Simulation summary

* tetragonal Ba$_2$AgAu$_4$Ge$_3$ in #115: r²SCAN C$_{abs}$/V of a small sphere in water (400–700 nm) 21 μm²/μm³, C$_{abs}$/V of a small sphere in water (700–1350 nm) 7.5 μm²/μm³
* V4FeNi5 in P4/mmm: r²SCAN average QTAIM atomic volume of V 10.1 Å3, average QTAIM atomic volume of Fe 10.7 Å3, average QTAIM atomic volume of Ni 12.8 Å3
* rhombohedral K$_3$Sc$_3$NpTe$_8$ in #166: HSE computed smallest direct band-gap energy E$_g$,dir 1.47 eV
* Tl3RhPa2Se6 in C2/m: r²SCAN+rVV10 local magnetic moment on Rh 0.10 Bohr magnetons, local magnetic moment on Pa 0.65 Bohr magnetons